We ran r2SCAN molecular dynamics on one impact of a neutral 15 eV Ar atom on Cl/Si₀.₅Ge₀.₅(100)-(2×1) at a coverage of 1 Cl per dimer atom (normal incidence, impact parameter 0.53 Å to Cl (2.0 Å above the top) and 1.22 Å to Ge (at the top), slab at 0 K, at the instant of peak force on the projectile) (remark: one trajectory, not a mean) and found that its force acting on the projectile is 21.0 eV/Å, its rNN(projectile–Cl) is 1.77 Å, its projectile depth d below the host's uppermost atom (d < 0 above it) is -3.50 Å and its projectile kinetic energy is 5.08 eV.
We ran r2SCAN molecular dynamics on one impact of a neutral 25 eV Kr atom on ML WSe₂ (incident along the normal, aimed at a point 0.1 Å from the highest W atom, on a line that passes 1.84 Å from Se at the top and 1.87 Å from Se at the top, slab at 0 K, at the moment of the greatest force on the projectile) (remark: one trajectory, not a mean) and found that its force acting on the projectile is 19.8 eV/Å, its rNN(projectile–Se) is 2.17 Å, its projectile depth d below the host's uppermost atom (d < 0 above it) is -0.86 Å and its projectile kinetic energy is 8.04 eV.